Computed values

the gas-phase reaction Bi(OtBu)3 + H2O → Bi(OH)(OtBu)2 + tBuOH was studied in PBE0-D3(BJ) (remark: not checked against measurements; the barrier from the reactants' complex may be much higher), where its enthalpy of activation, ΔH‡, at T = 298 K for a single step, with separated reactants as the zero of enthalpy equals 13.8 kJ/mol and its activation entropy at 298 K and 1 bar for a single step, relative to separated reactants equals -169 J/(mol K).
the gas-phase reaction ZnMe(NHEt) → ZnMe(NH2) + C2H4 was studied in ωB97M-V//PBE0-D3(BJ) (remark: not checked against measurements), where its enthalpy of activation, ΔH‡, at T = 298 K for one step equals 264.6 kJ/mol, its Δ‡G (one step, 298 K, 1 bar) equals 265 kJ/mol, its Δ‡G (one step, 500 K, 1 bar) equals 265 kJ/mol and its Δ‡G (one step, 700 K, 1 bar) equals 265 kJ/mol.
the gas-phase reaction TeH(NEt2) → TeH(NHEt) + C2H4 was studied in CCSD(T)//PBE0-D3(BJ) (remark: not checked against measurements), where its enthalpy of activation, ΔH‡, at T = 298 K for one step equals 258.0 kJ/mol.
the gas-phase reaction Sn(OtBu)4 → Sn(OH)(OtBu)3 + Me2C=CH2 was studied in ωB97M(2)//PBE0-D3(BJ) (remark: not checked against measurements), where its enthalpy of activation, ΔH‡, at T = 298 K for one step equals 235.3 kJ/mol.
the gas-phase reaction B(OMe)3 + NH3 → B(NH2)(OMe)2 + MeOH was studied in r²SCAN-D4//PBE0-D3(BJ) (remark: not checked against measurements; the barrier from the reactants' complex may be much higher), where its enthalpy of activation, ΔH‡, at T = 298 K for a single step, with separated reactants as the zero of enthalpy equals 93.8 kJ/mol.
Within PBE0-D3(BJ), the gas-phase reaction SbH2(NiPr2) → SbH3 + iPrN=CMe2 (remark: not checked against measurements) is found to have an enthalpy of activation, ΔH‡, at T = 298 K for one step of 246.4 kJ/mol and a ΔS^‡ for one step at 298 K, 1 bar of -7 J/(mol K).
the gas-phase protolysis MoOF4 + HCl → MoOClF3 + HF was studied in r²SCAN-D4//ωB97X-D3(BJ) (remark: the same calculation in ωB97M-V missed its lab check on activation energies; part of the path wasn't followed, so the barrier may be higher), where its Δ‡H at 298 K (singlet PES, referenced to separated reactants) equals 35.3 kJ/mol.
the gas-phase reaction Co(MeCp)(CO)2 + H2 → CoH(CO)2 + MeCpH was studied in ωB97M(2)//PBE0-D3(BJ) (remark: not checked against measurements; the saddle lies below the separated products; the products need a change of spin; oxidative addition wasn't searched), where its enthalpy of activation, ΔH‡, at T = 298 K for a single step, with separated reactants as the zero of enthalpy equals 181.9 kJ/mol.
the gas-phase abstraction Ga(CH3)3 + H → Ga(CH2)(CH3)2 + H2 was studied in ωB97M-V//ωB97X-D3(BJ) (remark: this method missed its lab check on activation energies), where its ΔH‡(298 K) relative to separated reactants on the doublet surface equals 31.5 kJ/mol.
the gas-phase formation of SiH<sub>3</sub>Cl and HN(CH<sub>3</sub>)<sub>2</sub> from SiH<sub>3</sub>N(CH<sub>3</sub>)<sub>2</sub> and HCl by protonolysis was studied in ωB97M-V//ωB97X-D3(BJ) (remark: this method missed its lab check on activation energies), where its Δ‡H at 298 K (singlet PES, referenced to separated reactants) equals -23.8 kJ/mol.
the gas-phase reaction Hf(NiPr2)(OMe)3 → HfH(OMe)3 + iPrN=CMe2 was studied in ωB97M-V//PBE0-D3(BJ) (remark: not checked against measurements; the saddle lies below the separated products), where its enthalpy of activation, ΔH‡, at T = 298 K for one step equals 159.8 kJ/mol, its Δ‡G (one step, 298 K, 1 bar) equals 166 kJ/mol, its Δ‡G (one step, 500 K, 1 bar) equals 167 kJ/mol and its Δ‡G (one step, 700 K, 1 bar) equals 168 kJ/mol.
the gas-phase oxidative addition Rh(C2H4)2(acac) + SiH4 → RhH(C2H4)2(SiH3)(acac) (acac: acetylacetonate) was studied in PBE0-D3(BJ)//ωB97X-D3(BJ) (remark: the same calculation in ωB97M-V missed its lab check on activation energies), where its Δ‡H at 298 K (singlet PES, referenced to separated reactants) equals 18.7 kJ/mol.
the gas-phase reaction Mo(Me-amd)3 + H2 → MoH(Me-amd)2 + HMe-amd (Me-amd: N,N'-dimethylacetamidinato) was studied in r²SCAN-D4//PBE0-D3(BJ) (remark: not checked against measurements; oxidative addition wasn't searched), where its enthalpy of activation, ΔH‡, at T = 298 K for a single step, with separated reactants as the zero of enthalpy equals 143.3 kJ/mol.
the gas-phase reaction TeHCl → Te + HCl was studied in r²SCAN-D4//PBE0-D3(BJ) (remark: not checked against measurements; the products need a change of spin), where its enthalpy of activation, ΔH‡, at T = 298 K for one step equals 146.7 kJ/mol.
the gas-phase reaction SiH3Me → SiHMe + H2 was studied in r²SCAN-D4//PBE0-D3(BJ) (remark: the same calculation in ωB97M-V missed its lab check; the saddle lies below the separated products), where its enthalpy of activation, ΔH‡, at T = 298 K for one step equals 239.6 kJ/mol.
Within r²SCAN-D4//PBE0-D3(BJ), the gas-phase reaction Ni(dmap)2 + H2O → Ni(OH)(dmap) + Hdmap (dmap: 1-dimethylamino-2-propoxo) (remark: not checked against measurements; the saddle lies below the separated products; a ground state's spin is unsure; the products need a change of spin; the barrier from the reactants' complex may be much higher) is found to have an enthalpy of activation, ΔH‡, at T = 298 K for a single step, with separated reactants as the zero of enthalpy of 31.6 kJ/mol.
Within PW6B95-D3(BJ)//ωB97X-D3(BJ), the gas-phase protolysis ZrCl4 + HI → ZrCl3I + HCl (remark: the same calculation in ωB97M-V missed its lab check on activation energies) is found to have a Δ‡H at 298 K (singlet PES, referenced to separated reactants) of 29.9 kJ/mol.
the gas-phase reaction MoH2Cp2 + SiH3OSiOSiH3 → MoH(SiH(OSiH3)2)Cp2 (second reactant: a molecular model of a twofold Si, which is a silylene; surface modeled: silica) was studied in PW6B95-D3(BJ)//ωB97X-D3(BJ) (remark: not checked against measurements), where its Δ‡H at 298 K (singlet PES, referenced to separated reactants) equals -7.2 kJ/mol.
the gas-phase reaction WO(OiPr)4 → WO(OH)(OiPr)3 + propene was studied in ωB97M-V//PBE0-D3(BJ) (remark: not checked against measurements), where its enthalpy of activation, ΔH‡, at T = 298 K for one step equals 218.0 kJ/mol, its Δ‡G (one step, 298 K, 1 bar) equals 217 kJ/mol, its Δ‡G (one step, 500 K, 1 bar) equals 217 kJ/mol and its Δ‡G (one step, 700 K, 1 bar) equals 216 kJ/mol.
Within r²SCAN-D4//PBE0-D3(BJ), the gas-phase reaction ZrI4 + H2O → ZrI3(OH) + HI (remark: not checked against measurements; the barrier from the reactants' complex may be much higher) is found to have an enthalpy of activation, ΔH‡, at T = 298 K for a single step, with separated reactants as the zero of enthalpy of 15.6 kJ/mol.
the gas-phase reaction GaMe2(nPr) → GaHMe2 + propene was studied in PBE0-D3(BJ) (remark: the same calculation in ωB97M-V missed its lab check), where its enthalpy of activation, ΔH‡, at T = 298 K for one step equals 131.8 kJ/mol and its ΔS^‡ for one step at 298 K, 1 bar equals -23 J/(mol K).
the gas-phase reaction HfCpCl3 + cyclo[OSiH2OSiH2OSiH2] → Hf(OSiH2OSiH2OSiH2(cyclo[CHCHCHCHCH]))Cl3 (second reactant: a molecular model of a siloxane ring of three Si; surface modeled: silica) was studied in PBE0-D3(BJ)//ωB97X-D3(BJ) (remark: not checked against measurements), where its Δ‡H at 298 K (singlet PES, referenced to separated reactants) equals 170.2 kJ/mol.
the gas-phase reaction Cu(OEt) → Cu(OH) + C2H4 was studied in PBE0-D3(BJ) (remark: not checked against measurements), where its enthalpy of activation, ΔH‡, at T = 298 K for one step equals 203.2 kJ/mol and its ΔS^‡ for one step at 298 K, 1 bar equals -6 J/(mol K).
Within r²SCAN-D4//ωB97X-D3(BJ), the gas-phase abstraction Ni(acac)2 + Cl → Ni(CH3C(O)CHC(CH2)O)(acac) + HCl (acac: acetylacetonate) (remark: the same calculation in ωB97M-V missed its lab check on activation energies; a ground state's spin is unsure) is found to have a ΔH‡(298 K) from separated reactants on the quartet surface of -56.2 kJ/mol.
Within ωB97M(2)//PBE0-D3(BJ), the gas-phase reaction Ru(iPr-amd)3 + H2O → Ru(OH)(iPr-amd)2 + HiPr-amd (iPr-amd: N,N'-diisopropylacetamidinato) (remark: not checked against measurements; the saddle lies below the separated products; the barrier from the reactants' complex may be much higher) is found to have an enthalpy of activation, ΔH‡, at T = 298 K for a single step, with separated reactants as the zero of enthalpy of 64.4 kJ/mol.
Within r²SCAN-D4//PBE0-D3(BJ), the gas-phase reaction Zr(MeCp)(NMe2)3 → Zr(MeCp)H(NMe2)2 + MeN=CH2 (remark: not checked against measurements; the saddle lies below the separated products) is found to have an enthalpy of activation, ΔH‡, at T = 298 K for one step of 181.3 kJ/mol.
Within r²SCAN-D4//PBE0-D3(BJ), the gas-phase reaction Te(NEt2)2 + NH3 → Te(NH2)(NEt2) + HNEt2 (remark: not checked against measurements; the barrier from the reactants' complex may be much higher) is found to have an enthalpy of activation, ΔH‡, at T = 298 K for a single step, with separated reactants as the zero of enthalpy of 54.7 kJ/mol.
the gas-phase reaction BCl3 + HF → BFCl2 + HCl was studied in ωB97M(2)//PBE0-D3(BJ) (remark: not checked against measurements; the barrier from the reactants' complex may be much higher), where its enthalpy of activation, ΔH‡, at T = 298 K for a single step, with separated reactants as the zero of enthalpy equals 65.4 kJ/mol.
the gas-phase reaction HF + SiH(NH2)3 → H2 + SiF(NH2)3 (second reactant: a molecular model of a hydride on nitride; surface modeled: silicon nitride) was studied in r²SCAN-D4//ωB97X-D3(BJ) (remark: not checked against measurements), where its Δ‡H at 298 K (singlet PES, referenced to separated reactants) equals 56.9 kJ/mol.
Within CCSD(T)//ωB97X-D3(BJ), the gas-phase formation of GaClF<sub>2</sub> and HF from GaF<sub>3</sub> and HCl by protonolysis (remark: the same calculation in ωB97M-V missed its lab check on activation energies; its basis overbinds saddles with such heavy atoms, so the barrier is probably too low) is found to have a Δ‡H at 298 K (singlet PES, referenced to separated reactants) of -30.5 kJ/mol.
the gas-phase reaction GaH2(hmds) → GaH + SiMe3(NHSiMe3) (hmds: bis(trimethylsilyl)amido) was studied in ωB97M(2)//PBE0-D3(BJ) (remark: not checked against measurements), where its enthalpy of activation, ΔH‡, at T = 298 K for one step equals 246.5 kJ/mol.
the abstraction SiH<sub>3</sub>N(CH<sub>3</sub>)<sub>2</sub>(g) + NH<sub>2</sub>(g) → SiH<sub>2</sub>N(CH<sub>3</sub>)<sub>2</sub>(g) + NH<sub>3</sub>(g) was studied in PW6B95-D3(BJ)//ωB97X-D3(BJ) (remark: the same calculation in ωB97M-V missed its lab check on activation energies), where its ΔH‡(298 K) relative to separated reactants on the doublet surface equals 1.8 kJ/mol.